Computed values

dimer-reconstructed Si(100)-(2×1) surface with each dimer atom capped by one H, etch step Cl2(g) → Cl (on a further Si) + Cl (on the site's own Si and its neighbour Si), with the surface's Si-Si parted (the first reaction of Cl2 near the Si-H end group's bond of (*Si)2(*SiH)SiH), surface area of 1.18 nm² per cell
functional: transition-state theory on r²SCAN+rVV10
remark: this method missed its lab check on barriers; another bond may react more easily
lg(r/s⁻¹) per free surface site at 25 °C, starting from the gas at a pressure of 1 Torr: 0.7
lg(r/s⁻¹) per free surface site at 250 °C, starting from the gas at a pressure of 1 Torr: 1.6
lg(r/s⁻¹) per free surface site at 600 °C, starting from the gas at a pressure of 1 Torr: 2.3
log10 of the rate coefficient in s⁻¹ for crossing the activation barrier from the adsorbed state, 25 °C: 6.5
log10 of the rate coefficient in s⁻¹ for crossing the activation barrier from the adsorbed state, 250 °C: 9.1
log10 of the rate coefficient in s⁻¹ for crossing the activation barrier from the adsorbed state, 600 °C: 10.4